Computed values

gas-phase dissociation Sn(OH)(Me-amd)⁻ (rearranged) → Sn(OH)⁻ + Me-amd, Me-amd: N,N'-dimethylacetamidinato; ωB97M-V//ωB97X-D3(BJ) (remark: not checked against measurements); fragmentation energy at 0 K: 2.90 eV
Mo((CH3)3CN)2(N(CH3)2)2 adsorbed on Mo(110) precovered with 4.6 NH per nm², cell cross-section 1.75 nm^2; optB88-vdW//rev-vdW-DF2 (remark: the same calculation in rev-vdW-DF2 missed its lab check on clean surfaces); Ead (negative = bound): -3.57 eV; E_ads − E_ads(clean surface), positive if weaker: 1.11 eV
amorphous In-Ga-Zn oxide (In:Ga:Zn = 1:1:2), O atom (neighbours Ga at 1.82 Å (which has 4 O), In at 2.09 Å (5 O), In at 2.13 Å (5 O); 2.74 Å from the defect) at an O vacancy (charge +2; the missing O was bonded to 1 In and 2 Ga; nearest metals In at 2.2 Å, Ga at 3.0 Å, Ga at 3.0 Å, Zn at 3.1 Å and Ga at 3.4 Å), 1 eV broadening, energy scale calibrated to ZnO's measured peak; LAK with a full core hole on r²SCAN geometries (remark: not checked against measurements; a learned potential made the glass); O K-edge XAS peak cross-section (1st of 3 peaks): 0.69 Mb; O K-edge XAS intensity at the top of peak 2 of 3 (as a cross section): 0.85 Mb; σ_abs at the 3rd of 3 O K-edge peaks: 0.75 Mb
gallium dangling bond back-bonded to three nitrogen atoms near the interface of Si₃N₄ on polar GaN faces, 0.6 Å into the GaN from interface 1, the Ga face, (0001), of GaN against Si3N4, total charge 0, reaction: Ga-H + HF → Ga-F + H2; r²SCAN + harmonic transition-state theory (remark: one path at one site in one model; a doubtful saddle; no saddle lies above both ends; only H's modes are counted; no tunnelling; not checked against measurements); reverse-rate isotope ratio, H over D, at T = 125 °C: 1.4; reverse-rate isotope ratio, H over D, at T = 400 °C: 1.3